DFT results

* low-density amorphous structure of InGaZnO4 at 5.24 grams per cubic centimetre, Zn atom (bonded to 4 O; 3.45 Å from the defect) at interstitial H (charge -1; as a hydroxyl; nearest metals Zn at 2.5 Å, Ga at 2.5 Å, In at 2.6 Å, In at 2.7 Å and Zn at 3.0 Å): HSE06 on r2SCAN geometries (remark: such values missed their lab check; a learned potential made the glass; metals trap two of the electrons, and in HSE06 such forms are almost never as stable as charge +1; includes a lasting rearrangement of the glass) ⁶⁷Zn quadrupole coupling C_Q (eQV_zz/h) 10.4 MHz
* amorphous Al2O3 with 7.2 OH/nm², reaction O-H* + MoO2Cl2 → O-MoO2Cl* + HCl at a full inhibitor layer of chlorotrimethylsilane (bound by SiMe3Cl + H* → SiC3H9* + HCl; 2.7 per nm²), less one molecule per cell,, 1.11 nm² cell, gas at 10 Pa: transition-state theory on HSE06-D3(BJ)//r2SCAN+rVV10 (remark: not checked against measurements; one patch of a glass that a learned potential made; the slab has a lower form; with estimated vibrations) Arrhenius activation energy of the surface reaction starting from the adsorbed state at 400 °C 0.99 eV, log10 of the forward rate constant from the adsorbed state (s⁻¹) at 400 °C 5.8, log10(k_−1/s⁻¹) for the reverse step at 400 °C 7.8, Arrhenius activation energy of the gaseous product's desorption step, 400 °C 0.37 eV, common logarithm of k_des in s⁻¹ for the volatile product at 400 °C 12.9, base-10 logarithm of the reactive sticking coefficient, 400 °C -3.2